First-principles data

* alpha-LiAlO2 (R-3m), +1.12% shear strain between [0001] and [1-100]: PBEsol bulk modulus B0 148 GPa
* KCdAs (No. 129): PBEsol bulk modulus B0 30 GPa
* LaLuV₂O₈ (No. 119): PET-OMAD-S (machine-learned potential) bulk modulus B0 98 GPa
* InI (Cmcm), at 3 GPa: PBEsol bulk modulus B0 37 GPa
* MoTaW₂ (No. 123): PBE bulk modulus B0 265 GPa
* antifluorite Li₂Se, +1.5% biaxial strain in the (001) plane: PBEsol bulk modulus B0 32 GPa
* LiIO₃ (No. 173): PBEsol bulk modulus B0 39 GPa [measured: bulk modulus = 33.5 GPa]
* Li₂CN₂ (No. 139), +2% uniaxial strain along [001]: PBEsol bulk modulus B0 50 GPa
* Na₂LiSb (No. 186): PBEsol bulk modulus B0 20 GPa
* hexagonal VB₂, at 15 GPa: PBEsol bulk modulus B0 357 GPa [measured: VB2 (P6/mmm) at ambient pressure: bulk modulus = 322 GPa]
* L12 PtAu₃: PET-OMAD-S (machine-learned potential) bulk modulus B0 187 GPa
* B2 RhAl (No. 221), at 6 GPa: PET-OMAD-S (machine-learned potential) bulk modulus B0 218 GPa